Computed values

compound; symmetry; functional; reflectance at 450 nm [%]; reflectance at 550 nm [%]; reflectance at 633 nm [%]; reflectance at 650 nm [%]
TbCu4In; F-43m; DFT-r2SCAN; 62; 70; 73; 73
LaOs4Sb12; Im-3; DFT-r2SCAN; 52; 49; 48; 48
Sc3C2F; Immm; DFT-r2SCAN; 30; 33; 34; 34
Au7Zn2Ga2; Imm2; DFT-r2SCAN; 69; 71; 76; 77
Ni5InTe; P4/mmm; DFT-r2SCAN; 49; 61; 67; 68
Y2Cu3Si; Pmm2; DFT-r2SCAN; 41; 60; 65; 65
Hf3Ir2Au3; P-62m; DFT-r2SCAN; 48; 47; 55; 55
TbRh2B2C; I4/mmm; DFT-r2SCAN; 52; 49; 49; 49